First-principles data

Q: What does r2SCAN+rVV10 give for a C atom (bonded to 3 H and N; one of 6 alike) of intact adsorbed Al(NMe2)3 on H/Ru(0001) (1 ML, fcc hollow) (surface coverage 0.99 nm⁻²) (remark: a bond of the surface opens)?
A: The shortest bond length C-H is 1.09 Å, the longest bond length C-H is 1.10 Å, the bond length C-N is 1.47 Å and the height above the adsorbate-free surface's top heavy atom is 3.2 Å.

Q: What does r2SCAN+rVV10 give for a C atom (in a molecule with no bond to the surface; bonded to 3 H and C; one of 2 alike) of intact adsorbed ZnEt2 on α-cristobalite SiO2(101) with 2.4 OSiMe3 and 2.4 OH per nm² (coverage 0.61 per nm²) (remark: one of several forms of this termination)?
A: The shortest bond length C-H is 1.09 Å, the longest bond length C-H is 1.10 Å, the bond length C-C is 1.53 Å and the height above the adsorbate-free surface's top heavy atom is -1.3 Å.

Task: estimate the r2SCAN+rVV10 result for a C atom (in C2H6N; bonded to 3 H and N; one of 2 alike) of the adsorbed product of the step Hf(NMe2)3* → Hf(NMe2)2* + NMe2* (earlier: Hf(NMe2)4 dissociates at its bond to NMe2) on bare Ge(100) slab with p(2×2) dimer buckling (surface coverage 0.78 nm⁻²) (remark: the product may have lower forms).
Answer: shortest bond length C-H 1.09 Å, longest bond length C-H 1.11 Å, bond length C-N 1.45 Å and height above the adsorbate-free surface's top heavy atom 1.5 Å

Task: estimate the r2SCAN+rVV10 result for a C atom (in C8H24N4Ta; bonded to 3 H and N; one of 8 alike) of the adsorbed product of the step O-H* + Ta(NMe2)5 → O-Ta(NMe2)4* + HNMe2 on hydroxylated m-HfO2(001) at a bridging OH coverage of 7.6 nm⁻² (surface coverage 0.95 nm⁻²) (remark: the product may have lower forms).
Answer: shortest bond length C-H 1.09 Å, longest bond length C-H 1.10 Å, bond length C-N 1.45 Å and height above the adsorbate-free surface's top heavy atom 4.4 Å

Q: What does r2SCAN+rVV10 give for a C atom (bonded to 3 H and Al; one of 3 alike) of intact adsorbed AlMe3 on β-Si3N4(0001) with 6.0 F and 6.0 NH per nm² (surface coverage 0.67 nm⁻²) (remark: at best metastable, as a reacted form is lower)?
A: The shortest bond length C-H is 1.09 Å, the longest bond length C-H is 1.10 Å, the bond length C-Al is 1.96 Å and the height above the adsorbate-free surface's top heavy atom is 2.2 Å.

Q: What does r2SCAN+rVV10 give for a C atom (in C8H21N2Si; bonded to 2 H, N and C; C-N 1.46 Å, C-C 1.52 Å; one of 2 alike) of reacted SiH2(NEt2)2 (split into C8H21N2Si (on W) and H (on W)) on pristine tungsten (110) substrate (surface coverage 0.67 nm⁻²) (remark: other products may be lower)?
A: The shortest bond length C-H is 1.09 Å, the longest bond length C-H is 1.10 Å and the height above the adsorbate-free surface's top heavy atom is 4.3 Å.

Q: What does r2SCAN+rVV10 give for a C atom (bonded to 2 H, N and C; one of 3 alike) of intact adsorbed NEt3 on pristine cobalt (0001) substrate (surface coverage 1.19 nm⁻²)?
A: The shortest bond length C-H is 1.09 Å, the longest bond length C-H is 1.10 Å, the bond length C-N is 1.49 Å, the bond length C-C is 1.51 Å and the height above the adsorbate-free surface's top heavy atom is 3.3 Å.

Q: What does r2SCAN+rVV10 give for a C atom (bonded to 3 H and C; C-C 1.51 Å) of intact adsorbed Hf(NEtMe)4 on Mo(110)-(2×1) with 0.5 ML of O in threefold hollow sites (surface coverage 0.55 nm⁻²) (remark: at best metastable, as a reacted form is lower)?
A: The shortest bond length C-H is 1.09 Å, the longest bond length C-H is 1.11 Å and the height above the adsorbate-free surface's top heavy atom is 1.9 Å.

Q: What does r2SCAN+rVV10 give for a C atom (in C6H16HfN2; bonded to 3 H and C; 0.6 Å below the adsorbate-free surface's top heavy atom) of the adsorbed product of the step O-H* + O-Hf(NEtMe)3* → (O)2Hf(NEtMe)2* + HNEtMe (earlier: Hf(NEtMe)4 binds at O-H and loses NEtMe as HNEtMe) on amorphous InGaZnO4 with 6.9 OH per nm² (coverage 0.86 per nm²) (remark: one small patch, and a learned potential made the glass; the surface is metastable, as it has a lower form; the product may have lower forms)?
A: The shortest bond length C-H is 1.09 Å, the longest bond length C-H is 1.10 Å and the bond length C-C is 1.52 Å.

Task: estimate the r2SCAN+rVV10 result for a C atom (in C2H5S; bonded to 3 H and C) of reacted EtSH (split into C2H5S (on Al) and H (on O)) on clean α-Al2O3(1-102) (surface coverage 0.82 nm⁻²) (remark: other products may be lower).
Answer: shortest bond length C-H 1.09 Å, longest bond length C-H 1.10 Å, bond length C-C 1.52 Å and height above the adsorbate-free surface's top heavy atom 2.2 Å